crystal	space group	case	theory	calculated min. direct gap [eV]
zinc-blende SiGe	F-43m	-1% uniaxial strain along [001]	DFT (PBEsol)	1.624